Calculated properties

Calculations on Ba2PbTiO6 in Pmm2 (-2.4% uniaxial strain along [100]) with PET-OMAD-S (machine-learned potential) yield an average volume per atom of 14.3 Å3/atom.
Experimentally, unstrained ScCo3B2 (P6/mmm) has a = 4.889 Å (298 K). With GGA-PBE, we obtain for ScCo3B2 in P6/mmm (+1.5% biaxial strain in the (11-20) plane) a unit cell dimension a of 4.942 Å, a c-axis lattice parameter of 3.001 Å, a ρ of 6.448 g cm⁻³, a ⟨d_NN⟩ of 2.188 Å, a smallest first-neighbour distance of cobalt of 2.061 Å and a longest Co bond length in the first coordination shell of 2.072 Å.
Calculations on Al2AsSb in P3m1 with HSE06@PBE yield a theoretical minimum vertical band gap of 0.928 eV.
Calculations on ZnMg5S6 in Cmmm with GGA-PBE yield an average volume per atom of 17.6 Å3/atom.